Calculated properties

We ran r2SCAN meta-GGA on GaAl₅P₆ (No. 146) and found that its a is 6.690 Å and its lattice constant c is 19.06 Å.

We ran HSE06 hybrid DFT on the (11-20) surface of AgCu4Al3 (P3m1) (6.8 Å film) (remark: doubtful: it includes the strain energy of another functional's geometry) and found that its surface energy is 1.06 J m⁻².

We ran r2SCAN meta-GGA on a Si_{Ga} center (5-fold site) in Y₃Au₇Ga₄ (No. 2) (1-in-8 replacement) and found that its substitutional energy is 0.14 eV.

When BaCaCoNaN (No. 74) is calculated with r2SCAN-L, the electronic DOS in a window of about ±0.4 eV centered on the Fermi energy is 0.576 states/eV per atom.

When Pd₂Ni (001) (No. 139) (21.8 Å thick) is calculated with HSE06 hybrid DFT, the electronic DOS in a window of about ±0.2 eV centered on the Fermi energy is 0.303 states/eV per atom, the spin polarisation near the Fermi level is -30.49 % and the largest local spin magnetic moment μ_spin is 1.351 μB.

We ran GGA-PBEsol on SrAu₃Zn₂ (No. 191) and found that its formation energy from the elements is -0.46 eV atom⁻¹.

We ran GGA-PBEsol on a two-dimensional structure of Sr₂ZnO₂I₂ and found that its calculated width of the largest electronic gap close to EF is 1.659 eV and its calculated energy gap between occupied and unoccupied states is 1.659 eV.

When the (100) surface of γ-TeO2 (P212121) (8.6 Å film) is calculated with HSE06 hybrid DFT, the calculated band gap is 3.76 eV. Measurements on bulk TeO2 (P41212) find an optical gap of 3.5 eV.

We ran r2SCAN meta-GGA on a Zr_{Ta} center in NaBi₂TaO₆ (No. 146) (1-in-4 replacement) and found that its total magnetization of the cell is 1 μB and its largest local spin magnetic moment μ_spin is 0.169 μB.

When hR24-WB3 (R-3m) is calculated with r2SCAN meta-GGA, the a is 5.197 Å and the lattice constant c is 9.377 Å.

We ran HSE06+D3 on a two-dimensional structure of Hf₃TiS₆Se₂ (No. 8) (1-layer) and found that its mean NN distance is 2.506 Å, its height difference Δz between the highest and lowest atoms is 3.261 Å, its a is 3.602 Å and its lattice constant b is 12.45 Å.

When Rh₂ZnB (110) (No. 63) (8.4 Å thick) is calculated with HISS, the calculated band gap is 0.00 eV.